## Rb2YBiSe4 (P2/m)
r²SCAN+rVV10 results
selenium 4p occupation number per atom: 4.9
occupied Se 4p band centre relative to the VBM: -1.53 eV

## LaCoN3 (P-1)
r2SCAN results
compression modulus: 74 GPa